Relaxed structures from a DFT study of Ta on Zn's site in Zn4SeS3 (P-43m)

They can include metastable forms and reference structures, such as a clean host or a free molecule. Learned potentials proposed many of the starting structures, and made any amorphous part.

A periodic cell (S18Se6TaZn23, charge +3), relaxed in r2SCAN with forces of up to 0.11 eV/Å left:
48
Lattice="-5.4591 -5.4591 5.4591 -5.4591 5.4591 5.4591 -5.4591 0 -10.9182" pbc="T T T"
Zn -6.966 1.286 -6.773
Se -10.913 0.021 -5.459
S -8.197 2.725 -5.464
Se -10.898 -5.441 -5.444
S -8.201 -2.744 -5.443
Se -5.452 0.003 -5.448
Ta -9.499 -4.062 -4.052
Zn -9.513 1.388 -4.052
Zn -6.768 -1.318 -3.93
S -10.884 -2.754 -2.748
S -8.178 0.029 -2.72
S -2.721 -0.003 -2.718
S -10.923 2.729 -2.741
S -5.451 2.722 -2.723
Zn -12.233 1.284 -1.505
Zn -4.047 -1.376 -1.378
Zn -6.839 1.417 -1.379
Zn -6.752 -3.944 -1.309
Zn -9.387 -1.326 -1.311
Zn -9.597 3.947 -1.296
S -8.182 -2.74 0.028
Se -10.896 0.004 0.005
Se -5.468 -0.007 -0.003
S -8.167 2.735 0.01
Zn -12.212 -1.506 1.316
Zn -9.506 -4.061 1.434
Zn -6.861 -1.374 1.405
Zn -9.467 1.404 1.417
Zn -4.116 1.411 1.388
Zn -6.857 4.084 1.407
Zn -1.495 -1.476 1.476
S -5.463 -2.751 2.703
S -13.659 0.007 2.715
S -8.176 0 2.738
S -2.756 -0.001 2.715
S -10.877 2.732 2.731
S -5.474 2.744 2.738
Zn -6.955 -3.955 3.969
Zn -9.518 -1.38 4.033
Zn -4.182 -1.338 3.963
Zn -6.87 1.408 4.049
Zn -3.985 3.977 3.965
Se -10.92 -0.015 5.446
S -8.222 -2.741 5.454
S -8.178 2.737 5.453
Zn -6.96 -1.323 6.728
Zn -9.532 1.409 6.808
S -8.207 -0.002 8.162

A periodic cell (S18Se6TaZn23, charge +1, atomic moments summing to 1.4 μB), relaxed in r2SCAN with forces of up to 0.31 eV/Å left:
48
Lattice="-5.4591 -5.4591 5.4591 -5.4591 5.4591 5.4591 -5.4591 0 -10.9182" pbc="T T T"
Zn -6.906 1.366 -6.822
S -8.136 -2.672 -5.507
Se -5.444 0.006 -5.469
S -8.196 2.729 -5.458
Ta -9.505 -4.049 -4.051
Zn -9.511 1.389 -4.062
Zn -6.808 -1.353 -4.02
S -10.963 -2.673 -2.681
S -8.184 0.008 -2.726
S -2.729 -0.009 -2.733
S -10.908 2.729 -2.743
S -5.443 2.716 -2.725
Zn -12.278 1.371 -1.451
Zn -6.803 -4.036 -1.354
Zn -9.481 -1.352 -1.35
Zn -4.06 -1.392 -1.392
Zn -6.85 1.404 -1.395
Zn -9.536 4.003 -1.358
S -8.18 -2.732 0.001
Se -10.925 0.011 0.012
Se -5.461 -0.001 -0.003
S -8.179 2.719 0.008
Zn -9.506 -4.061 1.401
Zn -12.267 -1.461 1.374
Zn -6.857 -1.389 1.397
Zn -9.509 1.401 1.408
Zn -4.076 1.405 1.389
Zn -6.857 4.057 1.402
S -5.462 -2.729 2.725
S -8.186 0 2.728
S -2.728 0.005 2.712
S -10.909 2.73 2.733
S -5.466 2.723 2.729
S -13.592 -0.052 2.774
Zn -6.899 -4.026 4.019
Zn -4.1 -1.353 4.012
Zn -4.047 4.02 4.026
Zn -9.511 -1.394 4.05
Zn -6.868 1.401 4.057
Se -5.501 5.424 5.416
S -8.196 -2.733 5.456
Se -10.906 -0.017 5.467
Se -5.462 0.007 5.46
S -8.193 2.726 5.458
Zn -6.911 -1.357 6.82
Zn -9.528 1.405 6.853
Zn -6.89 4.023 6.875
S -8.205 0.004 8.193

A periodic cell (S18Se6TaZn23, charge -1, atomic moments summing to 1.4 μB), relaxed in r2SCAN with forces of up to 0.26 eV/Å left:
48
Lattice="-5.4591 -5.4591 5.4591 -5.4591 5.4591 5.4591 -5.4591 0 -10.9182" pbc="T T T"
Zn -6.864 -1.409 -9.494
Zn -9.528 -1.426 -6.833
Zn -6.957 1.337 -6.831
S -8.06 -2.677 -5.475
Se -5.367 0.062 -5.523
S -8.233 2.703 -5.474
Se -10.898 -5.423 -5.379
Se -10.93 -0.007 -5.438
Zn -6.732 -1.316 -4.063
Zn -9.53 1.407 -4.027
Ta -9.341 -3.894 -3.764
S -8.105 0.087 -2.773
S -11.196 -2.672 -2.706
S -2.709 -0.03 -2.677
S -10.958 2.697 -2.706
S -5.436 2.705 -2.708
Zn -7.329 -3.612 -1.85
Zn -9.089 -1.859 -1.843
Zn -4.039 -1.423 -1.361
Zn -12.263 1.274 -1.382
Zn -6.838 1.422 -1.363
Zn -9.516 3.947 -1.37
Se -10.78 -0.123 -0.124
Se -5.453 -0.017 0.034
S -8.166 2.707 0.047
S -8.129 -2.679 0.235
Zn -12.18 -1.492 1.264
Zn -6.816 4.136 1.35
Zn -9.539 1.322 1.359
Zn -4.087 1.414 1.417
Zn -9.457 -4.053 1.462
Zn -6.828 -1.358 1.535
S -13.548 -0.279 2.729
S -2.778 -0.037 2.733
S -10.817 2.763 2.683
S -5.478 2.76 2.736
S -5.454 -2.75 2.811
S -8.192 0.035 2.8
Zn -6.886 -4.069 4.109
Zn -9.622 -1.316 4.098
Zn -6.864 1.436 4.085
Zn -4.092 4.071 4.08
S -8.272 -2.716 5.435
Se -11.05 0.134 5.356
S -8.189 2.721 5.512
Zn -7.008 -1.344 6.803
Zn -9.627 1.376 6.823
S -8.269 0.026 8.19

A periodic cell (S18Se6TaZn23, charge -3, atomic moments summing to 1.3 μB), relaxed in r2SCAN:
48
Lattice="-5.4591 -5.4591 5.4591 -5.4591 5.4591 5.4591 -5.4591 0 -10.9182" pbc="T T T"
Zn -6.865 1.389 -6.92
Zn -9.521 -1.294 -6.838
S -8.095 -2.428 -5.499
Se -5.318 0.112 -5.539
S -8.232 2.663 -5.55
Se -10.882 -5.45 -5.396
Zn -6.729 -1.237 -4.104
Zn -9.538 1.474 -4.003
Zn -12.244 4.011 -4.009
Ta -9.092 -4.099 -3.888
S -11.087 -2.773 -2.917
S -8.097 0.106 -2.779
S -2.669 -0.01 -2.704
S -10.998 2.631 -2.682
Zn -7.287 -3.603 -1.924
Zn -9.087 -1.92 -1.945
Zn -4.007 -1.415 -1.406
Zn -6.816 1.47 -1.418
Zn -9.608 3.867 -1.382
Zn -12.956 0.718 -0.458
Se -10.633 -0.225 -0.238
Se -5.449 -0.018 -0.015
S -8.162 2.684 0.049
S -8.043 -2.719 0.201
Zn -12.378 -1.259 1.122
Zn -9.555 1.255 1.294
Zn -4.063 1.415 1.349
Zn -6.816 4.128 1.307
Zn -9.428 -4.003 1.458
Zn -6.808 -1.366 1.516
S -10.766 2.786 2.616
S -10.888 -2.72 2.692
S -2.746 0.012 2.664
S -5.503 2.71 2.678
S -5.407 -2.716 2.815
S -8.188 0.017 2.779
S -13.485 -0.388 2.931
Zn -4.141 4.033 4.042
Zn -6.828 -4.065 4.116
Zn -9.615 -1.356 4.066
Zn -6.898 1.444 4.074
S -8.227 -2.7 5.413
Se -10.979 0.128 5.372
Se -5.502 0.064 5.481
S -8.198 2.737 5.511
Zn -6.966 -1.317 6.845
Zn -9.561 1.345 6.879
S -8.251 -0.005 8.24

A periodic cell (S18Se6TaZn23, charge -3, atomic moments summing to 2.4 μB), relaxed in r2SCAN with forces of up to 0.24 eV/Å left:
48
Lattice="-5.4591 -5.4591 5.4591 -5.4591 5.4591 5.4591 -5.4591 0 -10.9182" pbc="T T T"
Zn -6.796 -1.337 -9.512
Zn -6.878 1.302 -6.766
S -8.092 -2.721 -5.741
S -8.222 2.739 -5.487
Se -10.851 -5.36 -5.388
Se -10.895 -0.019 -5.444
Se -5.542 -0.112 -5.346
Zn -4.082 1.321 -4.067
Zn -9.5 1.456 -4.055
Ta -9.249 -3.758 -3.783
Zn -7.265 -1.81 -3.71
S -10.924 2.723 -2.751
S -11.219 -2.712 -2.664
S -2.674 0.002 -2.697
S -8.141 0.194 -2.702
Zn -7.298 -3.696 -1.826
Zn -9.197 -1.789 -1.807
Zn -3.982 -1.391 -1.372
Zn -14.996 -1.328 -1.364
Zn -12.233 1.29 -1.437
Zn -6.823 1.5 -1.371
Zn -9.573 4.034 -1.328
Se -10.797 -0.114 -0.102
Se -5.448 0.001 0.01
S -8.16 2.726 0.074
S -8.181 -2.727 0.18
Zn -12.239 -1.429 1.325
Zn -9.54 1.34 1.358
Zn -4.053 1.435 1.396
Zn -6.804 4.115 1.369
Zn -6.863 -1.376 1.454
S -10.847 -2.736 2.735
S -5.467 -2.723 2.723
S -2.75 0.02 2.689
S -5.448 2.759 2.739
S -13.597 -0.285 2.767
S -8.16 0.032 2.771
S -10.729 2.729 2.764
Zn -4.05 -1.403 4.004
Zn -6.822 -4.054 4.101
Zn -9.57 -1.323 4.076
Zn -6.824 1.418 4.092
S -8.232 -2.704 5.415
Se -11.014 0.096 5.364
S -8.141 2.745 5.507
Zn -6.941 -1.386 6.847
Zn -9.59 1.389 6.799
S -8.255 0.031 8.142

A periodic cell (S18Se6TaZn23, charge -2, atomic moments summing to 1.9 μB), relaxed in r2SCAN with forces of up to 0.23 eV/Å left:
48
Lattice="-5.4591 -5.4591 5.4591 -5.4591 5.4591 5.4591 -5.4591 0 -10.9182" pbc="T T T"
Zn -9.49 -1.472 -6.785
Zn -6.974 1.326 -6.836
S -8.058 -2.743 -5.478
Se -5.369 0.039 -5.532
S -8.247 2.702 -5.474
Se -10.895 -5.399 -5.367
Se -10.926 -0.028 -5.429
Zn -6.774 -1.358 -4.095
Zn -12.3 4.059 -4.06
Zn -9.524 1.409 -4.031
Ta -9.452 -3.796 -3.671
S -8.085 0.099 -2.779
S -2.697 -0.052 -2.683
S -10.932 2.709 -2.724
S -5.401 2.688 -2.718
S -11.33 -2.583 -2.647
Zn -7.393 -3.602 -1.894
Zn -9.134 -1.817 -1.795
Zn -15.018 -1.358 -1.358
Zn -4.043 -1.435 -1.375
Zn -12.237 1.31 -1.361
Zn -6.816 1.426 -1.377
Zn -9.452 3.999 -1.437
Se -10.745 -0.13 -0.135
Se -5.451 -0.028 0.037
S -8.16 2.706 0.029
S -8.101 -2.696 0.26
Zn -12.17 -1.494 1.261
Zn -6.804 4.108 1.347
Zn -9.445 -4.081 1.446
Zn -9.538 1.329 1.356
Zn -4.072 1.399 1.424
Zn -6.825 -1.368 1.556
S -13.518 -0.265 2.642
S -2.783 -0.064 2.731
S -5.464 2.747 2.739
S -10.833 2.751 2.683
S -5.445 -2.748 2.817
S -8.184 0.043 2.805
Zn -6.865 -4.086 4.112
Zn -9.609 -1.333 4.094
Zn -6.839 1.423 4.098
S -8.273 -2.732 5.426
Se -11.038 0.112 5.359
S -8.188 2.716 5.502
Zn -7.066 -1.319 6.804
Zn -9.63 1.376 6.824
S -8.284 0.071 8.209

A periodic cell (S18Se6TaZn23, charge +2, atomic moments summing to 0.7 μB), relaxed in r2SCAN with forces of up to 0.12 eV/Å left:
48
Lattice="-5.4591 -5.4591 5.4591 -5.4591 5.4591 5.4591 -5.4591 0 -10.9182" pbc="T T T"
Zn -6.928 1.329 -6.808
Se -5.44 0.014 -5.461
S -8.195 2.724 -5.469
S -8.189 -2.696 -5.447
Se -10.908 5.44 -5.44
Zn -9.516 1.388 -4.056
Ta -9.485 -4.063 -4.034
Zn -6.795 -1.334 -3.989
S -10.903 -2.697 -2.742
S -8.178 0.023 -2.723
S -2.715 -0.008 -2.712
S -10.925 2.728 -2.735
S -5.448 2.715 -2.725
Zn -12.267 1.327 -1.47
Zn -4.053 -1.388 -1.382
Zn -6.842 1.408 -1.383
Zn -6.785 -3.976 -1.338
Zn -9.441 -1.341 -1.344
Zn -9.566 3.978 -1.328
S -8.189 -2.735 0.012
Se -10.91 0.009 0.007
Se -5.463 -0.007 0.002
S -8.173 2.727 0.01
Zn -12.238 -1.485 1.341
Zn -9.497 -4.063 1.427
Zn -6.861 -1.387 1.402
Zn -1.466 -1.45 1.443
Zn -9.487 1.403 1.413
Zn -4.094 1.408 1.39
Zn -6.859 4.07 1.406
S -5.461 -2.744 2.714
S -13.636 -0.048 2.727
S -8.183 -0.002 2.73
S -2.744 0.004 2.716
S -10.896 2.736 2.725
S -5.469 2.736 2.732
Zn -6.916 -3.99 4.007
Zn -9.514 -1.392 4.037
Zn -4.136 -1.353 3.994
Zn -6.87 1.404 4.047
Zn -4.022 4.013 3.998
Se -10.924 -0.019 5.443
S -8.208 -2.736 5.457
Se -5.461 0.016 5.455
S -8.186 2.728 5.453
Zn -6.927 -1.344 6.782
Zn -9.536 1.404 6.822
S -8.21 0.007 8.173

A periodic cell (S18Se6TaZn23, atomic moments summing to 1.9 μB), relaxed in r2SCAN with forces of up to 0.27 eV/Å left:
48
Lattice="-5.4591 -5.4591 5.4591 -5.4591 5.4591 5.4591 -5.4591 0 -10.9182" pbc="T T T"
Zn -6.961 1.307 -6.774
S -8.179 -2.764 -5.49
Se -5.446 -0.035 -5.469
Se -10.883 5.421 -5.484
S -8.245 2.694 -5.425
Zn -6.858 -1.435 -4.083
Zn -9.555 1.359 -4.035
Ta -9.712 -3.848 -3.83
S -8.182 -0.028 -2.741
S -2.727 -0.045 -2.74
S -10.928 2.708 -2.734
S -5.452 2.688 -2.746
S -11.187 -2.534 -2.506
Zn -6.869 -4.1 -1.418
Zn -4.064 -1.423 -1.404
Zn -12.318 1.363 -1.424
Zn -6.861 1.38 -1.411
Zn -9.503 4.022 -1.417
Zn -9.476 -1.365 -1.343
S -8.184 -2.76 0
Se -10.917 0.014 0.026
Se -5.471 -0.03 -0.013
S -8.18 2.708 -0.008
Zn -9.509 -4.093 1.396
Zn -12.305 -1.445 1.376
Zn -6.868 -1.419 1.4
Zn -9.518 1.406 1.409
Zn -4.071 1.371 1.379
Zn -6.847 4.032 1.386
S -5.486 -2.75 2.728
S -13.635 -0.049 2.702
S -8.198 -0.022 2.721
S -2.738 -0.031 2.704
S -10.929 2.713 2.736
S -5.465 2.689 2.712
Zn -6.861 -4.111 4.046
Zn -9.529 -1.431 4.036
Zn -4.05 -1.436 4.029
Zn -6.867 1.372 4.048
Zn -4.052 4.014 4.024
S -8.202 -2.767 5.432
Se -10.919 -0.03 5.439
Se -5.459 -0.035 5.436
S -8.185 2.712 5.445
Zn -6.967 -1.342 6.788
Zn -9.558 1.414 6.832
Zn -6.847 4.036 6.839
S -8.247 0.021 8.164

A periodic cell (S18Se6TaZn23, charge -2, atomic moments summing to 1.9 μB), relaxed in r2SCAN with forces of up to 0.25 eV/Å left:
48
Lattice="-5.4591 -5.4591 5.4591 -5.4591 5.4591 5.4591 -5.4591 0 -10.9182" pbc="T T T"
Zn -6.949 1.274 -6.799
S -8.101 -2.787 -5.678
S -8.238 2.728 -5.507
Se -10.885 -5.37 -5.407
Se -5.523 -0.094 -5.418
Zn -4.085 1.329 -4.074
Zn -9.532 1.445 -4.089
Zn -7.129 -1.653 -3.877
Ta -9.401 -3.718 -3.751
S -8.147 0.176 -2.761
S -10.927 2.732 -2.776
S -2.712 -0.03 -2.726
S -11.308 -2.63 -2.639
Zn -7.371 -3.611 -1.909
Zn -9.183 -1.756 -1.798
Zn -12.221 1.28 -1.48
Zn -4.036 -1.415 -1.409
Zn -6.837 1.484 -1.402
Zn -9.529 4.045 -1.395
Se -10.783 -0.115 -0.149
Se -5.478 -0.017 -0.017
S -8.173 2.739 0.019
S -8.177 -2.742 0.173
Zn -12.214 -1.452 1.273
Zn -9.541 1.337 1.319
Zn -6.804 4.12 1.335
Zn -1.377 -1.373 1.366
Zn -4.099 1.416 1.375
Zn -6.87 -1.392 1.453
S -10.874 -2.744 2.706
S -5.473 -2.743 2.726
S -13.589 -0.222 2.652
S -8.179 0.028 2.743
S -2.784 -0.023 2.673
S -10.792 2.717 2.696
S -5.464 2.759 2.722
Zn -4.058 -1.437 4.013
Zn -9.599 -1.325 4.049
Zn -6.854 1.419 4.05
Zn -6.87 -4.08 4.058
Se -11.036 0.101 5.324
S -8.27 -2.735 5.381
Se -5.462 -0.028 5.435
S -8.176 2.732 5.466
Zn -7.016 -1.368 6.759
Zn -9.616 1.374 6.77
S -8.263 0.035 8.117
Zn -9.538 -1.334 9.524

A periodic cell (S18Se6TaZn23, charge -2, atomic moments summing to 1.9 μB), relaxed in r2SCAN with forces of up to 0.24 eV/Å left:
48
Lattice="-5.4591 -5.4591 5.4591 -5.4591 5.4591 5.4591 -5.4591 0 -10.9182" pbc="T T T"
Zn -6.788 -1.316 -9.486
Zn -6.897 1.319 -6.71
S -8.011 -2.634 -5.79
Se -10.831 -5.338 -5.386
Se -10.888 -0.015 -5.422
S -8.214 2.769 -5.449
Se -5.543 -0.085 -5.297
Zn -4.084 1.357 -4.027
Zn -9.499 1.47 -4.041
Ta -9.171 -3.694 -3.902
Zn -7.17 -1.716 -3.704
S -2.685 0.019 -2.669
S -8.159 0.211 -2.67
S -10.903 2.749 -2.727
S -11.133 -2.772 -2.637
Zn -7.269 -3.662 -1.826
Zn -9.158 -1.774 -1.8
Zn -12.199 1.267 -1.466
Zn -14.99 -1.333 -1.356
Zn -3.971 -1.387 -1.334
Zn -6.83 1.519 -1.341
Zn -9.577 4.032 -1.252
Se -10.811 -0.096 -0.065
Se -5.449 0.017 0.019
S -8.154 2.747 0.108
S -8.186 -2.73 0.163
Zn -12.26 -1.38 1.379
Zn -6.858 -1.377 1.442
Zn -9.519 1.336 1.386
Zn -4.058 1.444 1.406
Zn -6.794 4.141 1.406
S -5.456 -2.733 2.721
S -2.741 0.045 2.717
S -10.876 -2.701 2.76
S -13.67 -0.198 2.805
S -8.146 0.018 2.786
S -10.71 2.731 2.787
S -5.445 2.762 2.766
Zn -4.087 -1.364 3.974
Zn -6.828 -4.042 4.102
Zn -9.563 -1.316 4.107
Zn -6.832 1.419 4.105
S -8.213 -2.7 5.442
Se -11.002 0.105 5.389
S -8.114 2.756 5.535
Zn -9.548 1.376 6.81
Zn -6.893 -1.417 6.871
S -8.214 -0.004 8.154

A periodic cell (S18Se6TaZn23, charge -2, atomic moments summing to 1.9 μB), relaxed in r2SCAN with forces of up to 0.25 eV/Å left:
48
Lattice="-5.4591 -5.4591 5.4591 -5.4591 5.4591 5.4591 -5.4591 0 -10.9182" pbc="T T T"
Zn -6.817 -1.355 -9.523
Zn -6.911 1.271 -6.755
S -8.085 -2.794 -5.669
S -8.219 2.731 -5.484
Se -10.859 -5.361 -5.378
Se -5.528 -0.113 -5.37
Se -10.891 -0.031 -5.448
Zn -4.09 1.316 -4.061
Zn -9.507 1.45 -4.055
Ta -9.36 -3.721 -3.72
Zn -7.252 -1.794 -3.698
S -10.911 2.742 -2.754
S -2.685 -0.011 -2.701
S -8.13 0.194 -2.716
S -11.268 -2.635 -2.606
Zn -7.285 -3.688 -1.798
Zn -9.168 -1.744 -1.747
Zn -12.195 1.284 -1.463
Zn -3.999 -1.394 -1.373
Zn -14.981 -1.331 -1.371
Zn -6.81 1.496 -1.374
Zn -9.536 4.061 -1.353
Se -10.772 -0.104 -0.108
Se -5.455 -0.005 0.013
S -8.16 2.744 0.04
S -8.172 -2.739 0.195
Zn -12.205 -1.449 1.298
Zn -9.523 1.351 1.352
Zn -4.066 1.417 1.406
Zn -6.801 4.121 1.358
Zn -6.851 -1.384 1.471
S -10.852 -2.732 2.729
S -5.458 -2.737 2.743
S -13.573 -0.22 2.693
S -2.758 -0.013 2.709
S -10.754 2.723 2.748
S -5.443 2.767 2.737
S -8.153 0.036 2.767
Zn -4.037 -1.436 4.035
Zn -6.843 -4.071 4.089
Zn -9.568 -1.318 4.068
Zn -6.817 1.418 4.078
S -8.244 -2.725 5.411
Se -11.011 0.101 5.354
S -8.141 2.736 5.49
Zn -6.982 -1.372 6.793
Zn -9.589 1.39 6.793
S -8.243 0.033 8.137

A periodic cell (S36Se12TaZn47, charge +3), relaxed in r2SCAN with forces of up to 0.18 eV/Å left:
96
Lattice="5.4591 10.9182 5.4591 5.4591 5.4591 -10.9182 -5.4591 10.9182 -5.4591" pbc="T T T"
Zn 1.28 14.839 -12.208
Se 0.002 10.927 -10.916
S 2.747 13.647 -10.914
Se 0.008 16.383 -10.904
S 2.726 19.111 -10.901
Zn 3.924 9.624 -9.647
Zn 1.402 12.312 -9.513
Zn -1.424 14.958 -9.531
Zn 4.055 15 -9.499
Zn 1.402 17.783 -9.483
Zn 4.071 20.454 -9.494
S 5.474 8.175 -8.208
S 2.735 10.919 -8.174
S 0.001 13.666 -8.19
S 5.457 13.661 -8.196
S 2.719 16.378 -8.189
S 5.447 19.097 -8.194
S 2.718 21.833 -8.196
S 5.453 24.537 -8.202
Zn -1.287 12.194 -6.996
Zn 1.388 9.499 -6.885
Zn 4.071 12.347 -6.867
Zn 6.838 14.989 -6.861
Zn 4.039 17.779 -6.865
Zn 1.385 20.436 -6.869
Zn 6.819 20.446 -6.885
Zn 4.028 23.206 -6.85
Zn 6.971 9.633 -6.761
Zn 1.416 14.983 -6.846
Zn 3.924 6.734 -6.747
Se 0.005 5.467 -5.462
S 2.728 8.206 -5.461
Se 0.016 10.924 -5.452
Se 5.449 10.923 -5.474
S 2.728 13.644 -5.468
S 8.189 13.664 -5.47
Se -0.01 16.384 -5.473
Se 5.444 16.378 -5.475
S 2.712 19.108 -5.472
S 8.16 19.092 -5.474
Se -5.442 10.933 -5.444
S -2.748 13.635 -5.449
Zn -1.289 9.379 -4.181
Zn 1.406 6.851 -4.059
Ta -4.058 12.333 -4.061
Zn 1.439 12.323 -4.059
Zn 6.859 12.32 -4.052
Zn 4.053 14.977 -4.077
Zn 1.409 17.781 -4.059
Zn 6.803 17.775 -4.078
Zn 4.057 20.419 -4.099
Zn 4.076 9.522 -4.05
Zn 9.425 14.889 -3.963
Zn -1.296 15.094 -3.953
S -2.757 10.943 -2.76
S 8.159 16.383 -2.751
S 2.711 21.841 -2.763
S 2.746 5.46 -2.727
S 0.006 8.186 -2.714
S 5.453 8.186 -2.735
S 2.733 10.917 -2.744
S 5.448 13.65 -2.75
S 0.022 13.654 -2.738
S 2.724 16.373 -2.743
S -0.009 19.125 -2.73
S 5.444 19.113 -2.741
Zn 1.275 4.164 -1.535
Zn 1.498 20.349 -1.494
Zn -1.423 6.853 -1.424
Zn 4.055 6.89 -1.392
Zn 1.421 9.54 -1.407
Zn 4.056 12.319 -1.423
Zn 1.428 14.995 -1.39
Zn 6.824 14.959 -1.407
Zn 4.071 17.747 -1.435
Zn -1.377 17.799 -1.379
Zn -1.289 12.439 -1.296
Se 0.008 5.479 0.006
S 2.724 8.202 -0.005
Se -0.006 10.908 -0.008
Se 5.445 10.918 -0.018
S 2.727 13.637 -0.014
S 8.181 13.654 -0.018
Se -0.01 16.368 -0.012
S 2.718 19.076 -0.009
Zn 6.843 12.316 1.341
Zn 1.397 6.911 1.394
Zn 4.059 9.53 1.377
Zn 1.396 12.333 1.395
Zn 4.038 14.986 1.356
Zn 1.394 17.725 1.393
S 2.729 5.499 2.725
S 2.729 10.911 2.728
S 5.448 13.634 2.698
S 2.728 16.362 2.725
Zn 3.958 12.407 3.954

A periodic cell (S36Se12TaZn47, charge +1, atomic moments summing to 1.4 μB), relaxed in r2SCAN:
96
Lattice="5.4591 10.9182 5.4591 5.4591 5.4591 -10.9182 -5.4591 10.9182 -5.4591" pbc="T T T"
Zn 1.369 14.926 -12.28
Se 0.006 10.916 -10.914
S 2.742 13.641 -10.911
Se 0.003 16.379 -10.914
S 2.737 19.112 -10.905
Zn 4.006 9.561 -9.55
Zn 1.406 12.316 -9.515
Zn -1.408 14.971 -9.532
Zn 4.062 14.984 -9.512
Zn 1.407 17.776 -9.507
Zn 4.068 20.449 -9.504
S 2.724 10.927 -8.175
S 5.46 13.645 -8.191
S 0.009 13.66 -8.202
S 2.735 16.38 -8.186
S 5.46 19.104 -8.188
S 2.726 21.835 -8.184
S 5.453 24.554 -8.185
S 5.422 8.23 -8.15
Zn 1.386 9.512 -6.868
Zn -1.356 12.292 -6.912
Zn 4.066 12.327 -6.853
Zn 1.407 14.984 -6.861
Zn 6.847 14.975 -6.862
Zn 4.064 17.778 -6.854
Zn 1.391 20.43 -6.867
Zn 6.847 20.436 -6.868
Zn 4.007 6.832 -6.817
Zn 6.889 9.564 -6.808
Zn 4.052 23.218 -6.848
Se 0.005 5.457 -5.454
S 2.717 8.199 -5.452
Se 0.004 10.92 -5.457
S 2.724 13.645 -5.463
S 8.186 13.647 -5.46
S -2.688 13.691 -5.497
Se 0.016 16.392 -5.463
Se 5.455 16.372 -5.459
S 2.728 19.108 -5.465
S 8.18 19.103 -5.462
Se 5.456 10.932 -5.444
Zn 1.403 6.856 -4.054
Zn -1.36 9.466 -4.091
Zn 4.057 9.523 -4.056
Zn 1.412 12.316 -4.053
Zn 4.052 14.97 -4.069
Zn 1.416 17.781 -4.055
Zn 6.848 17.771 -4.06
Zn 4.059 20.427 -4.077
Ta -4.043 12.345 -4.045
Zn 6.864 12.322 -4.044
Zn 9.481 14.94 -4.027
Zn -1.346 15.025 -4.029
S -2.727 5.454 -2.727
S 2.743 5.467 -2.736
S 0.009 8.181 -2.717
S 5.455 8.187 -2.737
S -2.695 10.887 -2.696
S 2.733 10.92 -2.725
S 5.454 13.648 -2.732
S 0.014 13.653 -2.723
S -2.717 16.388 -2.717
S 2.735 16.376 -2.734
S 8.179 16.375 -2.728
S 0 19.106 -2.733
S 5.455 19.104 -2.735
S 2.732 21.835 -2.739
Zn 1.369 4.103 -1.453
Zn -1.401 6.849 -1.401
Zn 4.067 6.868 -1.394
Zn 1.409 9.524 -1.397
Zn 4.066 12.317 -1.395
Zn -1.35 12.35 -1.352
Zn 1.416 14.99 -1.391
Zn 6.843 14.968 -1.401
Zn -1.377 17.781 -1.378
Zn 4.072 17.759 -1.409
Zn 1.433 20.399 -1.438
Se 0.003 5.464 0.004
S 2.728 8.185 0.001
Se 0.015 10.913 0.014
Se 5.461 10.913 -0.004
S 2.731 13.645 0
S 8.184 13.645 -0.005
Se 0.013 16.377 0.012
S 2.734 19.095 -0.007
Zn 1.408 6.861 1.408
Zn 4.058 9.515 1.387
Zn 1.409 12.323 1.408
Zn 6.86 12.312 1.39
Zn 4.051 14.977 1.387
Zn 1.41 17.773 1.41
S 2.729 10.909 2.728
S 5.457 13.645 2.721
Zn 4.023 12.343 4.022
Se 5.431 10.885 5.431
